Calculated properties

When oxygen vacancy near the a-Al$_2$O$_3$/a-SiO$_2$ interface (z = 2.6 Å into amorphous Al$_2$O$_3$, with z = 0 at interface 1) is calculated with r2SCAN (remark: one site in one model; a metastable level in HSE06; includes a wider rearrangement of the stack; a lower structure may be missing; the same calculation in HSE06 missed its lab check), the (+2/+1) charge transition level above the VBM of amorphous Al$_2$O$_3$ is 3.33 eV.